Simulation summary

At the transition-state theory on ωB97M-V//PBE0-D3(BJ) with Lindemann falloff level, the gas-phase reaction Ni(CH2CHCH2)Cp → NiHCp + CH2CCH2 (remark: this method missed its lab check on main-group rates; the saddle lies below the separated products; unsure, as CCSD(T) disagrees; a bond opens before this saddle, over an unknown barrier; the products need a change of spin) shows a log₁₀ kub (s⁻¹), upper bound at T = 300 °C and p(N₂) = 100 Pa of -1.9.
According to a collision-limit estimate on r2SCAN-D4//PBE0-D3(BJ) with Lindemann falloff, the gas-phase reaction CH3CH2NCH2 → CH2NCH2 + CH3 (remark: not checked against measurements) has a log₁₀ kub (s⁻¹), upper bound at T = 300 °C and p(N₂) = 100 Pa of -7.6.